r2SCAN+rVV10 gives TiNiAl2 (P4/mmm) an atomic volume of 14 Å³ per atom.